Computed values

a-InGaZnO₄ cooled at a rate of 3 × 10¹² K/s, O atom (bonded to 3 In and 1 Ga at 1.87 to 2.43 Å), no defects, quench #2; r2SCAN with semicore states (remark: such values missed their lab check; a learned potential made the glass); quadrupole coupling C_Q of ¹⁷O: -2.64 MHz
gaseous Mo(CH3O)(OH)Br2; ωB97X-D3(BJ); dipole moment: 2.77 D
monoclinic HfO₂ [#14], B_{Hf} defect, charge 0, spin 1/2, about C1 symmetry, nucleus: O with 3 Hf at 2.11 to 2.23 Å and 1 O at 2.19 Å, with the most spin; HSE06; principal ¹⁷O hyperfine value (smallest in size): 65.7 MHz; principal ¹⁷O hyperfine value (middle in size): 66.1 MHz; principal ¹⁷O hyperfine value (largest in size): -247 MHz; core-polarization part of the isotropic ¹⁷O hyperfine coupling: 89.7 MHz
the reaction COOH* → CO2* + H* on Pt(111); rev-vdW-DF2 (remark: this method missed its lab check); activation barrier from the adsorbed reactant: 0.76 eV
clean p(2×2)-reconstructed Si₀.₅Ge₀.₅(100) surface with asymmetric dimers, reaction SiH3Me → SiH2Me* + H* (SiH3Me = methylsilane), 1.22 nm² supercell, gas pressure 10 Pa; transition-state theory on HSE06-D3(BJ)//r2SCAN+rVV10 (remark: r2SCAN+rVV10 missed its lab check on sticking probabilities; a lower path may exist; one random arrangement of the alloy; the product can fall back, so it assumes a further step that takes 1 s); log10 of the net rate per site in s⁻¹, ignoring competing reactions (150 °C): 3.7; log10 of the net rate per site in s⁻¹, ignoring competing reactions (250 °C): 3.3; log10 of the net rate per site in s⁻¹, ignoring competing reactions (350 °C): 3.0; log10 of the net rate per site in s⁻¹, ignoring competing reactions (450 °C): 2.2
substitutional Ge at the Sc site 2.6 Å below the Al/Sc-terminated Al₃Sc(111) surface; r2SCAN+rVV10 on rescaled rev-vdW-DF2 geometries (remark: the same calculation in rev-vdW-DF2 missed its lab check on pure metals); substitution energy (Ge taken from solid Ge, Sc returned to solid Sc): 2.92 eV; segregation energy (from the like site 4.9 Å deep, negative if this site is favored): -0.46 eV
bare W(110), C atom (in C6H5CoO; bonded to O and Co, and to 3 W of the surface) of reacted CoCp(CO)2 (split into C6H5CoO (on W) and CO (on W)), coverage 0.88 per nm²; r2SCAN on r2SCAN+rVV10 geometries (remark: other products may be lower); Bader charge of C (ground state): -0.28 e; Bader charge of C (with the core hole, counting its charge): -0.77 e; adsorbate's gain of Bader electrons with the core hole (which overstates the charge transfer): 1.05
a-SiO₂ with a surface OH coverage of 4.1 per nm², reaction Ru(chd)(CO)3 → Ru(chd)(CO)2* + CO (Ru(chd)(CO)3 = tricarbonyl(1,3-cyclohexadiene)ruthenium) at a full inhibitor layer of bis(dimethylamino)dimethylsilane (bound by SiMe2(NMe2)2 + H* → SiC4H12N* + C2H7N; 2.1 per nm²), 1.45 nm² supercell, gas pressure 10 Pa; transition-state theory on rev-vdW-DF2//r2SCAN+rVV10 (remark: not checked against measurements; one patch of a glass that a learned potential made; the slab has a lower form; with estimated vibrations); log10 of the rate constant of the reaction from the adsorbed state in s⁻¹ (250 °C): -8.9
an interstitial H2 molecule in amorphous In-Ga oxide (In:Ga = 3:1), mean over sites beside voids; DD-PBE0 + transition-state theory with r2SCAN prefactors (remark: a learned potential made the glass; not checked against measurements); log10 of the lowest-barrier hop's rate per second (charge 0, H2 moves to another place, at 100 °C): 2.1; log10 of the lowest-barrier hop's rate per second (charge 0, H2 moves to another place, at 250 °C): 5.1; log10 of the lowest-barrier hop's rate per second (charge 0, H2 moves to another place, at 400 °C): 6.7
butanal adsorbed on Si(100)-(2×1), with one Cl on each dimer atom, coverage 0.85 per nm², intact; RPBE-D3//r2SCAN+rVV10 (remark: not checked against measurements; at best metastable, as a reacted form is lower in r2SCAN+rVV10); adsorption energy (negative if bound): -0.28 eV
monoclinic ZrO₂, Re_{Zr} defect, total spin moment of 2 μB in the -1 charge state and 1 μB in the -2 charge state, with a metastable structure in the -2 charge state; HSE06 (remark: one charge is never the lowest (negative U)); mass-weighted displacement ΔQ between the charge states (-1/-2): 5.27 amu^½ Å; largest displacement of an atom between the charge states (-1/-2): 0.35 Å
SiH2(NMe2)2 adsorbed on bare C54-TiSi2(001), associative (non-dissociative) adsorption at 0.64 nm⁻²; r2SCAN+rVV10 (remark: the thin slab distorts; the surface is metastable, as it has a lower form); deformation energy of the surface: 0.45 eV; deformation energy of the adsorbate: 4.59 eV; interaction energy of the deformed adsorbate and surface: -7.07 eV; nonlocal dispersion term of the adsorption energy: -0.67 eV